Within rev-vdW-DF2, the reaction Ru(cymene)(chd)(g) + 21 CH3OH(g) → Ru(s) + 21 HCHO(g) + 16 CH4(g) (chd: 1,3-cyclohexadiene, cymene: p-cymene) (remark: this method missed its lab check, putting depositions too far uphill) is found to have an electronic reaction energy of 8.55 eV, a reaction free energy with each gas at 1 bar (200 °C) of -4.17 eV, a reaction free energy with each gas at 1 bar (300 °C) of -6.25 eV and a reaction free energy with each gas at 1 bar (400 °C) of -8.32 eV.
the reaction MoBr4(g) + CH3OH(g) → Mo(s) + CO(g) + 4 HBr(g) was studied in optB88-vdW//rev-vdW-DF2 (remark: this method missed its lab check, putting depositions too far uphill), where its electronic reaction energy equals 2.65 eV, its reaction free energy with each gas at 1 bar (200 °C) equals 0.38 eV, its reaction free energy with each gas at 1 bar (300 °C) equals 0.00 eV and its reaction free energy with each gas at 1 bar (400 °C) equals -0.37 eV.